DFT results

NaScP₂S₆ [Fdd2, No. 43] / DFT-PBEsol / modulus of rigidity (Hill average): 7.53 GPa / Hill-averaged Young's modulus: 19.37 GPa / ν (Hill average): 0.286
CdGa₂SiAs₄ [I-42m, No. 121] / hybrid DFT (HSE06) / modulus of rigidity (Hill average): 41.87 GPa / Hill-averaged Young's modulus: 104.9 GPa / second-order elastic constant C11: 111.2 GPa / second-order elastic constant C12: 49.98 GPa / second-order elastic constant C13: 52.00 GPa / second-order elastic constant C33: 104.6 GPa
Fe₄IrAl₅ [P4/mmm, No. 123] / MACE-MPA-0 (machine-learned potential) / modulus of rigidity (Hill average): 100.2 GPa / Hill-averaged Young's modulus: 246.7 GPa / second-order elastic constant C11: 234.8 GPa / second-order elastic constant C12: 108.2 GPa / second-order elastic constant C13: 110.7 GPa / second-order elastic constant C33: 249.0 GPa
chalcopyrite BeGeN₂ / PET-OMAD-S (machine-learned potential) / modulus of rigidity (Hill average): 140.8 GPa / Hill-averaged Young's modulus: 340.6 GPa / second-order elastic constant C11: 315.1 GPa / second-order elastic constant C12: 130.5 GPa / second-order elastic constant C13: 135.1 GPa / second-order elastic constant C33: 331.8 GPa
Rh₈Pd [I4/mmm, No. 139] / PET-OMat-S (machine-learned potential) / modulus of rigidity (Hill average): 126.8 GPa / Hill-averaged Young's modulus: 322.3 GPa / second-order elastic constant C11: 415.3 GPa / second-order elastic constant C12: 117.2 GPa / second-order elastic constant C13: 168.7 GPa / second-order elastic constant C33: 366.2 GPa
half-Heusler MnPtSn [F-43m] / PET-OMat-S (machine-learned potential) / modulus of rigidity (Hill average): 23.26 GPa / Hill-averaged Young's modulus: 65.17 GPa / second-order elastic constant C11: 137.2 GPa / second-order elastic constant C12: 95.80 GPa / second-order elastic constant C44: 25.14 GPa / ν (Hill average): 0.401
Ca2ZnGa6 [C2/m] / MACE-MPA-0 (machine-learned potential) / modulus of rigidity (Hill average): 18.28 GPa / Hill-averaged Young's modulus: 48.02 GPa / ν (Hill average): 0.313 / longitudinal wave speed c_L in a polycrystal: 3.595 km/s / transverse sound velocity v_t of the polycrystalline aggregate: 1.875 km/s / Debye temperature from elastic wave velocities: 230.1 K
GaAl₅P₄As₂ [P3m1, No. 156] / PET-OMat-S (machine-learned potential) / modulus of rigidity (Hill average): 44.41 GPa / Hill-averaged Young's modulus: 111.4 GPa / second-order elastic constant C11: 143.0 GPa / second-order elastic constant C12: 46.45 GPa / second-order elastic constant C13: 37.14 GPa / second-order elastic constant C33: 152.3 GPa